Simulation summary

crystal, system, functional, remark, Zn 2p3/2 binding energy shift relative to the substrate peak [eV], Zn 2p3/2 initial-state shift vs. the substrate line [eV], final-state component of the Zn 2p3/2 CLS (referenced to the substrate line) [eV]
clean amorphous InGaZnO4 surface, "surface Zn atom (bonded to 3 O, and to S of the adsorbate; 1.5 Å below the adsorbate-free surface's top heavy atom; one of 2 alike) beside reacted H2S (split into SH (on Zn) and H (on O)), surface concentration Γ = 0.86 nm⁻²", r²SCAN ΔSCF on r²SCAN+rVV10 geometries, "its lab check passed, but had no case like this; one small patch, and a learned potential made the glass; other products may be lower", 0.27, 0.31, -0.04